Computed values

Mg₆SSe₅ (C2/m, no. 12) by r2SCAN+D4 -> harmonic average of the effective mass of holes over crystal directions 0.425 m₀